β-Si3N4 in P63/m, tantalum incorporated on the silicon sublattice, μ_tot(q = -1) = 0 μB, μ_tot(q = -2) = 1 μB by DD-r2SCAN (remark: the spin is unsure) → mass-weighted displacement ΔQ between the charge states (-1/-2) 1.84 amu^½ Å, largest displacement of an atom between the charge states (-1/-2) 0.18 Å